Computed values

At the AM05 level, CoPt2Cu2 [P-3m1] (+2.4% uniaxial strain along [0001]) shows a net spin moment of 0.43 μB/atom. At the DFT-PBEsol level, orthorhombic CoCsS$_2$ [Immm] (-2.25% biaxial strain in the (100) plane, other dimensions held) shows a net spin moment of 0.14 μB/atom. Experiment gives unstrained Co2FeSi (Fm-3m) a saturation moment per atom of 1.49 μB (at 4.2 or 5 K). According to DFT-PBEsol, tetragonal Co$_2$FeSi [P4/mmm] (on the lattice of FeCo2Ga) has a net spin moment of 1.32 μB/atom. At the vdW-DF-C09 level, MnPt2Ni5 [Cmmm] shows a net spin moment of 0.84 μB/atom. According to DFT (LDA), C4H12Br4FeP [F-43m] (+1% biaxial strain in the (001) plane) has a net spin moment of 0.23 μB/atom. At the DFT-HSE06 level, monoclinic Fe$_2$K$_6$O$_5$ [Cm] shows a net spin moment of 0.00 μB/atom. At the DFT-r2SCAN level, trigonal Co$_2$Ag$_3$Ru [P3m1] shows a net spin moment of 0.85 μB/atom. According to BEEF-vdW, tetragonal Ni$_2$CoPt$_{12}$ [I4/m] has a net spin moment of 0.45 μB/atom. According to mBEEF, Mn2IrNi3Ga2 [P-4m2] has a net spin moment of 1.15 μB/atom. According to DFT-r2SCAN, rhombohedral Ni$_3$IrV$_3$Si$_5$ [R3m] has a net spin moment of 0.18 μB/atom. According to PBEsol+SOC, hexagonal Co$_7$V [P$\bar{6}$m2] (remark: doubtful) has a net spin moment of 0.96 μB/atom. According to DFT-r2SCAN, tetragonal NiAu$_2$Cr [I$\bar{4}$m2] (-1.2% uniaxial strain along [110]) has a net spin moment of 0.00 μB/atom. According to PBEsol+SOC, Cr2Co8In5Ga [I4/mmm] has a net spin moment of 0.47 μB/atom. At the MS-B86bl level, orthorhombic Pt$_4$Ce$_3$Ge$_2$Si$_2$ [Immm] shows a net spin moment of 0.13 μB/atom. At the DFT-PBEsol level, orthorhombic ZnMnF$_4$ [P2$_1$2$_1$2] shows a net spin moment of 0.83 μB/atom. At the PBEsol+SOC level, monoclinic Ni$_3$Fe$_5$Mn$_2$ [P2/m] (remark: doubtful) shows a net spin moment of 0.89 μB/atom. According to DFT-PBEsol, tetragonal InGaFe$_6$ [P4/mmm] has a net spin moment of 1.74 μB/atom. At the DFT-HSE06 level, rhombohedral MnV$_3$Zn$_2$O$_8$ [R$\bar{3}$m] (+1.5% biaxial strain in the (0001) plane) shows a net spin moment of 0.71 μB/atom. According to DFT (LDA), VSi7C8 [P3m1] has a net spin moment of 0.03 μB/atom. According to DFT-r2SCAN, trigonal FeKO$_6$I [P312] (at 5 GPa) has a net spin moment of 0.22 μB/atom. According to DFT-HSE06, V3Se2Te4 [P-6m2] has a net spin moment of 0.34 μB/atom. According to DFT-PBEsol, orthorhombic GaCo$_6$Fe$_5$ [Cmmm] has a net spin moment of 1.93 μB/atom. At the DFT-HSE06 level, hexagonal AlFe$_6$Ge [P$\bar{6}$m2] (spins alternating (0001) planes) shows a net spin moment of 0.15 μB/atom. According to DFT-r2SCAN, tetragonal Pd$_9$Mn$_7$ [I4/mmm] (at 12 GPa) (remark: not the ground state) has a net spin moment of 2.00 μB/atom. According to DFT-PBEsol, rhombohedral ZrMnY$_2$S$_6$ [R3] (-1.6% biaxial strain in the (10-10) plane) has a net spin moment of 0.50 μB/atom. At the LDA (VWN) level, tetragonal MnPdRhFe [I$\bar{4}$m2] (at 9 GPa) shows a net spin moment of 0.01 μB/atom. At the DFT-PBEsol level, rhombohedral FeSc$_2$CaO$_6$ [R$\bar{3}$] shows a net spin moment of 0.20 μB/atom. According to DFT-PBEsol, tetragonal MoErO$_4$ [I4$_1$/amd] has a net spin moment of 0.36 μB/atom. At the DFT-PBEsol level, CoGeO3 [Cmcm] (on the lattice of MnGeO3) shows a net spin moment of 0.60 μB/atom. At the HSE06+D3(BJ) level, VClBr3 [Pmn21] shows a net spin moment of 0.20 μB/atom. According to DFT-PBEsol, monoclinic Pd$_2$Co$_3$Ni$_2$ [C2/m] has a net spin moment of 1.05 μB/atom. According to AM05, Ta2VFe3 [P63/mmc] has a net spin moment of 0.63 μB/atom.